Computed values

According to HSE06, the (11-20) face of rhombohedral SrAl (R-3m) (4.5 Å thick layer) has a work function Φ of 2.8 eV.